When the (100) MgNiP surface in P4/nmm (slab thickness = 9.4 Å) is calculated with MACE-MPA-0 (machine-learned potential), the E_surf is 0.94 J/m2.

We ran r²SCAN on a neutral Sb-on-Pd antisite (site 1 of 4) in Nb2Pd9Sb in P4/mmm (24-atom cell) and found that its mean outward relaxation of the nearest neighbours around the defect is 0.024 Å and its maximum host-atom displacement Δr_max is 0.042 Å.